DFT results

Task: estimate the ωB97M-V//ωB97X-D3(BJ) result for RuF3(NH2)⁺ → NH2⁺ + RuF3 (gas phase) (remark: not checked against measurements).
Answer: reaction energy for dissociation at 0 K 3.75 eV